Simulation summary

Calculations on a sheet of NiSe (R-3m) (4 layers) with PBEsol+DMFT yield a highest long-lived on-site d-electron moment in the paramagnetic (PM) phase of 0.104 μ_B, a largest instantaneous d-electron local moment of 1.073 μ_B and a quasiparticle mass enhancement of 1.344.
Calculations on Fe1 Nb4 Ta3 (P4/mmm, no. 123) with PBEsol+DMFT yield a highest long-lived on-site d-electron moment in the paramagnetic (PM) phase of 0.617 μ_B and a largest instantaneous d-electron local moment of 1.927 μ_B.